First-principles data

| Crystal | Space group | Functional | Remark | ΔHf [eV per atom] |
|---|---|---|---|---|
| Mo₂TiZrN₄ | Pmmm | AM05 | doubtful: it includes the strain energy of another functional's geometry | -1.20 |